Calculated properties

| crystal | method | remark | log10(k$_d$/s⁻¹) for desorption at 200 °C | log10(k$_d$/s⁻¹) for desorption at 300 °C | log10(k$_d$/s⁻¹) for desorption at 400 °C |
|---|---|---|---|---|---|
| CH$_3$NC(CH$_3$)NCH$_2$ on Al-terminated Ni$_2$Al$_3$(10$\bar{1}$1) | detailed balance with unit sticking on r2SCAN+rVV10//rev-vdW-DF2 | the same calculation in rev-vdW-DF2 missed its lab check on binding energies | -25.9 | -18.0 | -12.5 |